Q: What does r²SCAN+rVV10 shifted to the HSE06 gap give for thallium protactinium sulfide (Tl<sub>3</sub>PaS<sub>4</sub>) [Cmmm, #65]?
A: The calculated onset–gap separation (E<sub>onset</sub> − E<sub>gap</sub>) is 0.95 eV, the direct absorption onset at α = 10 μm⁻¹ is 2.77 eV, the direct optical absorption coefficient α at λ = 589 nm is 2.1 per μm and the theoretical maximum power conversion efficiency of a 0.5 μm thick solar cell from direct absorption is 11.9 %.

Task: estimate the DFT-r2SCAN result for Mg<sub>5</sub>In<sub>2</sub>Sn intermetallic [Immm, #71].
Answer: interband imaginary permittivity ε″ at 0.5 eV 92, interband imaginary permittivity ε″ at 0.75 eV 54, interband imaginary permittivity ε″ at 1 eV 37, interband imaginary permittivity ε″ at 1.25 eV 36, interband imaginary permittivity ε″ at 1.5 eV 44 and interband imaginary permittivity ε″ at 2 eV 26

Task: estimate the r²SCAN+rVV10 result for KBaPS<sub>4</sub> [Pnma, #62].
Answer: formation energy -1.40 eV/atom

Q: What does DFT-r2SCAN give for calcium molybdenum nitride (Ca<sub>5</sub>MoN<sub>5</sub>) [Pbcm, #57]?
A: The avg. Bader charge (Ca) is 1.40 e, the avg. Bader charge (Mo) is 2.04 e and the avg. Bader charge (N) is -1.75 e.

Q: What does DFT-r2SCAN give for Sr<sub>2</sub>Pd<sub>4</sub>ZnGa<sub>3</sub> intermetallic [P-4m2, #115]?
A: The color coordinate L* is 86, the a* value is -4, the CIE 1976 b* coordinate is 13 and the colour coordinate C* (CIELAB) is 13.

Q: What does DFT-r2SCAN give for Zr<sub>4</sub>TiNi intermetallic [P4/mcc, #124]?
A: The minimum Zr–Ni interatomic distance is 2.71 Å and the closest Ti–Ti contact distance is 2.80 Å.

Q: What does DFT-r2SCAN give for Ni<sub>2</sub>ZnGa intermetallic [P4/mmm, #123]?
A: The minimum Ni–Ga interatomic distance is 2.49 Å and the minimum Ni–Zn interatomic distance is 2.49 Å.

Task: estimate the r²SCAN+U result for RbAlCrF6 [Imma].
Answer: average on-site plus induced spin moment μ<sub>s</sub> per Cr 4 Bohr magnetons

Task: estimate the r²SCAN+rVV10 result for sodium technetium iodide (Na<sub>2</sub>TcI<sub>8</sub>) [C2/m, #12].
Answer: cell volume per atom 42.5 Å³ per atom

Q: What does r²SCAN+rVV10 give for GdNHBr [P6<sub>3</sub>mc, #186]?
A: The avg. Bader charge (Gd) is 2.00 e, the avg. Bader charge (N) is -1.62 e, the avg. Bader charge (H) is 0.35 e and the avg. Bader charge (Br) is -0.74 e.

Q: What does DFT-HSE06 give for C<sub>6</sub>H<sub>17</sub>Ag<sub>2</sub>N<sub>3</sub>O<sub>5</sub>S<sub>2</sub> [P2<sub>1</sub>, #4]?
A: The calculated smallest valence-to-conduction band separation at the same k-point is 3.37 eV and the calculated energy gap including spin-orbit interaction is 3.34 eV.

Q: What does DFT-r2SCAN give for strontium rhodium gallium silicide (SrRh<sub>2</sub>GaSi) [P4/nmm, #129]?
A: The bare intraband plasma frequency ħω_p is 4.23 eV, the lowest bare plasma energy over all polarisations is 3.76 eV, the energy of the lowest plasmon mode is 14.02 eV, the negative of the ratio of the real to the imaginary part of the permittivity at 633 nm is 0.45, the solar absorptance at zero transmittance is 39 % and the luminous transmittance of a 10 nm thick film is 31 %.